Calculated properties

| Compound | Space group | System | Method | Remark | Result |
|---|---|---|---|---|---|
| ScMnGe | No. 139 | - | PBEsol | - | density of states within about 0.2 eV of the Fermi energy 0.889 states/eV per atom; electron spin polarization in an energy window around E_F -31.97 %; modulus of rigidity (Hill average) 67.46 GPa; modulus of elasticity (Hill average) 169.2 GPa; c11 175.5 GPa; c12 92.67 GPa |
| Hf5Zn(110) slab | No. 123 | 4.4 Å film | HSE06 | - | density of states within about 0.2 eV of the Fermi energy 1.018 states/eV per atom |
| SrMgPtGa2(100) slab | No. 44 | 4.4 Å film | HSE06 | doubtful | density of states within about 0.2 eV of the Fermi energy 0.508 states/eV per atom |
| Zr4AlGe7 | C2 | neutral Al-on-Ge antisite (site 2 of 5), 48-atom cell | HSE12s | - | density of states within about 0.4 eV of the Fermi energy 0.194 states/eV per atom |